Calculated properties

PBEsol predicts that Al substituting for Ga in VNiGa (P-6m2) (1 in 12) has a substitution energy of 0.07 eV. r²SCAN+D3(BJ)-ATM gives substitutional hafnium on the lutetium site in lutetium copper oxide (LuCuO2) (P6_3/mmc, No. 194) (1-in-8 replacement) a substitution energy of 2.14 eV.